DFT results

Within DFT-PBEsol, the band of the antisymmetric Ru-C stretch of CH bonded to two C and Ru (one mode per cell) at the reacting site after the step O-H* + Ru(EtCp)(dmpd) → O-Ru(EtCp)* + Hdmpd (dmpd = 2,4-dimethylpentadienyl) on SiO₂(101) (α-cristobalite, 4.9 single silanols/nm²) (1.6 nm² cell) (remark: not checked against measurements; the product may have lower forms) is found to have a surface-normal component of the infrared intensity per cell of 1.4 km/mol.